First-principles data

At the r²SCAN level, the (001) surface of Zn4V2O9 (P21) (ending in 2 O (out of 3 O) over O, V, half a plane of V, O, ZnO, O (out of 3 O) and 2 O) shows a surface energy σ of 1.0 J m⁻².

According to HSE, the (V_Hf + S_O) complex in m-hafnia (remark: S_O–v_Hf(0) can rearrange into a lower defect; S_O–v_Hf can rearrange into a lower defect) has a (0/-2) level relative to the valence band maximum of 3.32 eV and a (0/-2) level's depth below the conduction band minimum of 2.37 eV.

At the r²SCAN+U level, a random alloy of NiCoGeO4 (Fd-3m) shows an enthalpy of formation of -1.6 eV atom⁻¹.

At the r²SCAN with HSE06 band edges level, K on Ba's site in BaMgO2 (Cmcm) (remark: further charges may be stable) shows a (0/-1) level relative to the valence band maximum of 0.81 eV and a (0/-1) level's depth below the conduction band minimum of 3.87 eV.

At the r²SCAN+rVV10 level, ordered Ba0.5Sr0.5Zn (R3m) shows a magnetization of 0.010 T and a spin polarization P at the Fermi energy of 40 %.

According to r²SCAN, a CuGe2As3(110) slab (Cc) (outermost layer a half-occupied layer of As, subsurface Cu) has a work function of 5.2 eV.

According to HSE, the (H_i + F_O) complex in MgO (magnesium oxide) (remark: shallow levels aren't counted) has an upper limit of the stable charge-state range of 2 e and a lowest stable net charge of 0 e.

At the HSE level, O vacancy in H-type La2Si2O7 (P-1) (site 2i at 0.06 0.98 0.15) (remark: further charges may be stable) shows a PL band width W(300 K) for electron capture by the +1 state of 0.79 eV.

According to r²SCAN+rVV10, an ordered MgTe0.8Se0.2(10-10) slab (P3m1) (outermost layer Mg5Te5, subsurface Mg5Te3Se2, from the bulk band edges) has an EA of 3.8 eV.

At the r²SCAN+rVV10 level, a BaAu2SiTe4(010) slab (I222) (outermost layer 2 Te, subsurface BaAu2Si, from the bulk band edges) shows a valence band maximum below the vacuum level of 4.8 eV.

At the r²SCAN level, a γ0-lithium zinc silicate(021) slab (outermost layer 2 Li, subsurface 2 O) shows a surface energy σ of 0.9 J m⁻².

According to r²SCAN+rVV10 with HSE06 band edges, V_Te in diindium pentatelluride(I) (site 4a at 0.49 0.27 0.74) (remark: further charges may be stable) has a (0/-1) level relative to the valence band maximum of 0.96 eV and a (0/-1) level's depth below the conduction band minimum of 0.36 eV.

At the r²SCAN with HSE06 band edges level, C_O in wolframite-type magnesium tungstate (P2/c) (site 4g at 0.28 0.39 0.06) (remark: further charges may be stable) shows an emission linewidth at room temperature for hole capture by the +3 charge state of 0.70 eV.

At the HSE level, V_O in Na2CaZrSi2O7F2 (P21/c) (site 4e at 0.13 0.52 0.23) (remark: further charges may be stable) shows a (+2/0) level relative to the valence band maximum of 3.75 eV and a (+2/0) level's depth below the conduction band minimum of 2.98 eV.

At the HSE level, a luzonite-type In0.25Ga0.75As(110) slab (outermost layer Ga2As2, subsurface InGaAs2, from the bulk band edges) shows a valence band maximum below the vacuum level of 5.3 eV.

According to r²SCAN+rVV10, an AgCdAlTe3(010) slab (Cm) (outermost layer AgCdAlTe3, subsurface AgCdAlTe3) has a vertical relaxation of surface aluminum (negative towards the centre of the slab) of -0.70 angstrom, a vertical relaxation of surface cadmium (negative towards the centre of the slab) of -0.61 angstrom and a vertical relaxation of surface silver (negative towards the centre of the slab) of -0.69 angstrom.

At the HSE level, the (V_In + S_P) complex in InP (indium phosphide) (remark: S_P–v_In can rearrange into a lower defect; shallow levels aren't counted) shows a lowest stable net charge of -2 e.

According to r²SCAN, Ca2Pd5Cu2In (P4/mbm) has a cell volume per atom of 17 Å³ per atom.

According to HSE, Cd_Te in ordered Mg0.75Cd0.25Te (P-43m) (remark: further charges may be stable) has an E_ZPL (hole capture, initial charge +1) of 1.59 eV, a Franck-Condon shift d_FC for capture of a hole by a center of charge +1 of 0.74 eV, a luminescence band maximum for radiative capture of a hole by the defect with charge +1 of 0.85 eV and an emission linewidth at room temperature for hole capture by the +1 charge state of 0.47 eV.

According to HSE, vanadium at the Cd position in Cd3Se2S (Cc) (site 4a at 0 0.08 0) has a (+1/0) level relative to the valence band maximum of 1.38 eV and a (+1/0) level's depth below the conduction band minimum of 0.31 eV.

At the r²SCAN level, a Mg7Sn(101) slab (I4/mmm) (outermost layer a half-occupied layer of Sn, subsurface Mg) shows a vertical relaxation of surface tin (negative towards the centre of the slab) of -0.15 angstrom.

According to HSE, interstitial Fr in FrSc(SeO4)2 (P-3) has a (+1/-1) level relative to the valence band maximum of 4.52 eV and a (+1/-1) level's depth below the conduction band minimum of 1.70 eV.

At the HSE level, F on O's site next to interstitial O in HfZrO4 (Pc) (an ordered alloy) (remark: the host may rearrange around F_O–O_i(+1); F_O–O_i(-1) has rearranged away from the named sites) shows a (+1/-1) level relative to the valence band maximum of 1.89 eV and a (+1/-1) level's depth below the conduction band minimum of 3.69 eV.

According to r²SCAN+U, a CsV(SO4)2(10-10) slab (P-3) (outermost layer O, subsurface SO) has an on-site magnetic moment μ of the outermost V atoms of 1.55 Bohr magnetons.

According to r²SCAN, a La3Cr2N6(001) slab (I4/mmm) (outermost layer N, subsurface La) has a work function of 2.2 eV.

According to r²SCAN+rVV10, WP4O13 (P-1) has a monolayer EA of 7.24 eV, a single-layer thickness (outermost atoms, center to center) of 6.52 angstrom, an interlayer d-spacing of the bulk of 5.77 angstrom and a nearest atom-pair distance across the interlayer gap of 2.80 angstrom.

According to r²SCAN+rVV10 with HSE06 band edges, S_O in molybdenum(VI) oxide-II (P21/m) (site 2e at 0.6 0.25 0.18) has a number of unpaired spins in charge state +4 of 0.00, a number of unpaired spins in charge state +3 of 1, a number of unpaired spins in charge state +2 of 0.00, a number of unpaired spins in charge state 0 of 0.00 and a number of unpaired spins in charge state -1 of 1.

At the r²SCAN with HSE06 band edges level, Pm_Mg in MgSe2O5 (magnesium diselenite) (Pbcn) (in the growth that favours it most) (remark: further charges may be stable) shows a midgap formation energy of 1.72 eV.

At the HSE level, a (001) slab of Pr2SiO4(CN2) (P-1) (outermost layer ON, subsurface Pr, from the bulk band edges) (remark: 4f levels left out) shows an EA of 1.0 eV.

According to r²SCAN with HSE06 band edges, the vanadium self-interstitial in epsilon-silver vanadium oxide (remark: further charges may be stable) has a number of unpaired spins in charge state +5 of 0.00, a number of unpaired spins in charge state +4 of 1 and a number of unpaired spins in charge state +3 of 0.00.

According to r²SCAN+rVV10, a C16H12CoN6S2(100) slab (C2/c) (outermost layer a half-occupied layer of H, subsurface H, C, C, H, C, C, a half-occupied layer of H and C) has a surface energy σ of 0.1 J m⁻².

At the r²SCAN level, a random alloy of CuBS0.5Se1.5 (I-42d) shows a cell volume per atom of 16 Å³ per atom.